Computed values

Task: estimate the ωB97X-D3(BJ) result for the vapor-phase ligand metathesis of WHCl₄ with SiH₄ giving WH₂Cl₃ and SiH₃Cl.
Answer: reacting W-Cl bond length in reactant 1 2.25 Å, MBO(W–Cl) for the reacting bond in the first reactant 1.18, first reactant's Hirshfeld charge on tungsten 0.49 e, second reactant's reacting Si–H bond length 1.48 Å, MBO(Si–H) for the reacting bond in the second reactant 0.96 and Si Hirshfeld charge (reactant 2) 0.29 e

Task: estimate the ωB97X-D3(BJ) result for the reactant complex (RC) of the protolysis W(NH₂)Cl₄(g) + NH₃(g) → W(NH₂)₂Cl₃(g) + HCl(g) (doublet state).
Answer: d(W–Cl) for the bond broken by the reaction 2.31 Å, Mayer bond order (MBO) of the W–Cl bond cleaved during the reaction 1.05, d(H–N) for the bond broken by the reaction 1.02 Å, Mayer bond order (MBO) of the H–N bond cleaved during the reaction 0.95, separation of the tungsten and nitrogen atoms between which the reaction forms a bond 2.31 Å and Mayer bond index of the W-N bond that the reaction creates 0.44

Q: What does ωB97X-D3(BJ) give for the gas-phase ligand exchange W((CH3)3CN)2(N(CH3)2)2 + SiH2Cl2 → W((CH3)3CN)2(N(CH3)2)Cl + SiH2ClN(CH3)2?
A: The d(W–Cl) of the new bond in the first product is 2.32 Å, the Mayer bond index for the W-Cl bond formed in the first product is 0.98, the Hirshfeld charge of W in the first product is 0.61 e, the interatomic distance R(Si-N) of the newly created bond in the second product is 1.70 Å, the Si-N Mayer BO (bond formed, product 2) is 1.21 and the partial atomic charge of silicon in the second product (Hirshfeld method) is 0.36 e.

Q: What does ωB97X-D3(BJ) give for the transition state of the gas-phase protolysis WOCl4 + CH3SH → WO(CH3S)Cl3 + HCl (singlet path)?
A: The breaking tungsten–chlorine bond distance is 2.76 Å, the W–Cl Mayer BO (bond being broken) is 0.44, the breaking hydrogen–sulfur bond distance is 1.65 Å, the H–S Mayer BO (bond being broken) is 0.43, the interatomic distance R(W-S) of the incipient bond is 2.50 Å and the Mayer bond index for the forming W-S bond is 0.76.

Q: What does ωB97X-D3(BJ) give for the vapor-phase ligand metathesis of WH₂(O)Cl₂ with BH₃ giving WH₃(O)Cl and BH₂Cl?
A: The reacting W-Cl bond length in reactant 1 is 2.27 Å, the MBO(W–Cl) for the reacting bond in the first reactant is 1.09, the first reactant's Hirshfeld charge on tungsten is 0.60 e, the second reactant's reacting B–H bond length is 1.20 Å, the MBO(B–H) for the reacting bond in the second reactant is 0.98 and the B Hirshfeld charge (reactant 2) is 0.18 e.

Task: estimate the ωB97X-D3(BJ) result for the reactant complex of the gas-phase insertion WCl5 + SiHCl → W(SiHCl2)Cl4 (doublet).
Answer: d(W–Cl) for the bond broken by the reaction 2.52 Å, Mayer bond order (MBO) of the W–Cl bond cleaved during the reaction 0.49, separation of the tungsten and silicon atoms between which the reaction forms a bond 3.13 Å, Mayer bond index of the W-Si bond that the reaction creates 0.20, separation of the silicon and chlorine atoms between which the reaction forms a bond 2.24 Å and Mayer bond index of the Si-Cl bond that the reaction creates 0.78